First-principles data

Compound  Case  Functional  Remark  Result
amorphous InGaZnO4 of low density (5.53 g/cm³)  Ga atom (bonded to 4 O; 2.34 Å from the defect) at interstitial H (charge +1; as a hydroxyl; nearest metals Ga at 2.3 Å, Ga at 2.3 Å, Zn at 2.5 Å, In at 2.9 Å and In at 3.0 Å)  HSE06 on r²SCAN geometries  such values missed their lab check; a learned potential made the glass; includes a lasting rearrangement of the glass  quadrupole coupling C_Q of ⁷¹Ga -22.9 MHz
amorphous phase of In-Ga-Zn-O with 1:4:1 cation stoichiometry  Ga atom (bonded to 6 O at 1.87 to 2.28 Å), quenched structure 2, no defects  r²SCAN  such values missed their lab check; a learned potential made the glass; the sign means little, as η is near 1  quadrupole coupling C_Q of ⁷¹Ga 14.1 MHz; field-gradient asymmetry η 0.90
amorphous phase of In-Ga-Zn-O with 1:3:2 cation stoichiometry  Ga atom (bonded to 4 O; 3.58 Å from the defect) at an O vacancy holding two H (charge 0; as two H on metals; the missing O was bonded to 2 Ga and 1 Zn; nearest metals Ga at 1.7 Å, Zn at 2.0 Å, Ga at 2.0 Å, Ga at 3.1 Å and In at 3.4 Å)  HSE06 on r²SCAN geometries  such values missed their lab check; a learned potential made the glass  quadrupole coupling C_Q of ⁷¹Ga 16.3 MHz
amorphous form of Ga2O3  Ga atom (with a share of the trapped electrons; neighbours O at 1.91, 1.93 and 2.10 Å; nearest metal Ga at 2.48 Å; 3.69 Å from the defect) at interstitial H (charge -1; as a hydroxyl; nearest metals Ga at 2.4 Å, Ga at 2.7 Å, Ga at 3.6 Å, Ga at 3.7 Å and Ga at 3.7 Å)  r²SCAN  such values missed their lab check; a learned potential made the glass; metals trap two of the electrons, and in HSE06 such forms are almost never as stable as charge +1  quadrupole coupling C_Q of ⁷¹Ga -35.6 MHz; field-gradient asymmetry η 0.45
amorphous phase of In-Ga-Zn-O with 2:2:1 cation stoichiometry  Ga atom (bonded to 4 O at 1.79 to 1.87 Å), quenched structure 4, no defects  r²SCAN  such values missed their lab check; a learned potential made the glass; the sign means little, as η is near 1  quadrupole coupling C_Q of ⁷¹Ga 16.9 MHz; field-gradient asymmetry η 0.98
amorphous In-Ga-O with In:Ga = 1:2  Ga atom (bonded to 4 O; 3.77 Å from the defect) at interstitial H (charge +1; as a hydroxyl; nearest metals Ga at 2.5 Å, Ga at 2.5 Å, Ga at 2.7 Å, Ga at 3.3 Å and Ga at 3.5 Å)  HSE06 on r²SCAN geometries  such values missed their lab check; a learned potential made the glass  quadrupole coupling C_Q of ⁷¹Ga -12.6 MHz